Calculations on the reaction [C2H5O]* + HfI4 → I* + [C2H5O]HfI3 at a full inhibitor layer of ethanol (bound by EtOH → C2H5O* + ½ H2; 5.7 per nm²) on bare Ru(0001) (1.57 nm² cell) with rev-vdW-DF2//r2SCAN+rVV10 (remark: not checked against measurements; the separated products may be too high) yield an E(separated products) − E(separated reactants) of -0.79 eV.
With HSE06-D3(BJ)//r2SCAN+rVV10, we obtain for the reaction O-H* + HfCp(NMe2)3 → O-Hf(C5H5)(NMe2)2* + HNMe2 (HfCp(NMe2)3 = (cyclopentadienyl)tris(dimethylamido)hafnium) at a full inhibitor layer of methanesulfonic acid (bound by MeSO3H + OH* → CH3SO3* + H2O; 3.4 per nm²) on amorphous SiO₂ surface with an OH density of 4.1 nm⁻² (1.45 nm² cell) (remark: not checked against measurements; a spectator ligand has slipped on or left its metal; one patch of a glass that a learned potential made; the slab has a lower form) a reaction energy before product desorption, relative to the separated reactants of 0.66 eV and an E(separated products) − E(separated reactants) of 1.25 eV.